AgSn<sub>2</sub>Sb in Imma, #74 by PET-MAD-S 1.6 (machine-learned potential) => volume 26.3 A^3/atom
MgZnSe2 in P-6m2, +3% uniaxial strain along [0001] by LDA (remark: without LO-TO splitting) => ω<sub>max</sub>(Γ) 338 cm^-1
KMn<sub>2</sub>F<sub>7</sub> in Cmmm, #65 by LDA => density of states N(E) averaged over approximately E<sub>F</sub> ± 0.2 eV 0.189 states/eV per atom, spin polarization around the Fermi energy 100 %, largest atomic spin magnetic moment 3.647 μ_B
Mo2ReS4Se2 in Cm, ε_biax = +1.5% in the (001) plane, all other strains zero by r2SCAN+D3(BJ) => elastic strain energy 1.452 meV per atom, average in-plane normal stress (+ tensile, − compressive) 1.109 GPa
WTiCrC<sub>3</sub> in P3m1, #156 by r²SCAN => magnetic moment per atom 0.10 μB/atom
BaSr3Cd4Bi4S2 in Amm2 by optPBE-vdW => volume 33.1 A^3/atom
HfPd<sub>2</sub>In in P4/mmm, #123 by AM05 => density of states N(E) averaged over approximately E<sub>F</sub> ± 0.2 eV 0.565 states/eV per atom
PbAuF5 in P-1 by PBEsol (remark: doubtful) => effective mass of electrons 0.76 mₑ